Calculated properties

NbSeSH (P3m1, #156), (3,3) superlattice by SevenNet-0+D3(BJ) (machine-learned potential) → compression modulus 75 GPa
HfTiIr2 (Pmmm, #47), (3,3) superlattice by SevenNet-l3i5 (machine-learned potential) → compression modulus 211 GPa